Calculated properties

We ran PBEsol+D3(BJ)-ATM on Hf2LaKO6 (P4/mmm, tetragonal) (P = 3 GPa) (remark: without LO-TO splitting) and found that its ω_max(Γ) is 811 cm^-1.